Calculated properties

PBE predicts that TaP (P-6m2) (+2.4% biaxial strain in the (0001) plane, other dimensions held) has a lowest optical phonon at the zone centre (negative if imaginary) of 301.6 cm⁻¹. PBE predicts that TaCu2Al (P4mm) has a lowest optical phonon at the zone centre (negative if imaginary) of 117.4 cm⁻¹. LDA gives ordered Sn1.5Ge0.5C (I-4m2) a lowest optical phonon at the zone centre (negative if imaginary) of 71.48 cm⁻¹. SevenNet-0 (machine-learned potential) gives WO3 (P4/nmm) (-3% biaxial strain in the (001) plane, other dimensions held) a lowest optical phonon at the zone centre (negative if imaginary) of -173.6 cm⁻¹. PBEsol gives ZnGaPS (R3m) (-0.5% biaxial strain in the (0001) plane) a lowest optical phonon at the zone centre (negative if imaginary) of 69.14 cm⁻¹, a mean electronic relative permittivity of 8.142 and a long-wavelength refractive index (mean over directions) of 2.853. SevenNet-0 (machine-learned potential) predicts that LuScAl2O6 (P4/mmm) has a lowest optical phonon at the zone centre (negative if imaginary) of -272.1 cm⁻¹. PBEsol gives RhCo2 (P-3m1) a lowest optical phonon at the zone centre (negative if imaginary) of 111.8 cm⁻¹. PET-OMAD-S (machine-learned potential) predicts that InGa5As6 (P3m1) has a lowest optical phonon at the zone centre (negative if imaginary) of 32.03 cm⁻¹. PET-OMAD-S (machine-learned potential) predicts that ordered Si1.5Ge3.5C (Cm) has a lowest optical phonon at the zone centre (negative if imaginary) of 58.24 cm⁻¹. MACE-MPA-0 (machine-learned potential) gives Cu2SnGeO4 (P-3m1) a lowest optical phonon at the zone centre (negative if imaginary) of -58.22 cm⁻¹. PBE predicts that PbCd2SSe2 (P-3m1) (+3.6% biaxial strain in the (0001) plane, other dimensions held) has a lowest optical phonon at the zone centre (negative if imaginary) of -84.91 cm⁻¹. PBE predicts that HfSiC2 (P63mc) (+1.5% biaxial strain in the (0001) plane) has a lowest optical phonon at the zone centre (negative if imaginary) of 34.63 cm⁻¹. PBEsol predicts that Mg3ZnS3Se (Pmm2) (-3% biaxial strain in the (001) plane) has a lowest optical phonon at the zone centre (negative if imaginary) of 47.45 cm⁻¹, a mean electronic relative permittivity of 4.757 and a long-wavelength refractive index (mean over directions) of 2.181. PBEsol gives AgIn (C2/m) (-3.6% biaxial strain in the (001) plane, other dimensions held) a lowest optical phonon at the zone centre (negative if imaginary) of 72.90 cm⁻¹. MACE-MPA-0 (machine-learned potential) gives a 2D slab of ZrTe2 (on the lattice of TiTe2) a lowest optical phonon at the zone centre (negative if imaginary) of 92.59 cm⁻¹. rev-vdW-DF2 gives ZnSnO2 (P4mm) a lowest optical phonon at the zone centre (negative if imaginary) of 145.9 cm⁻¹.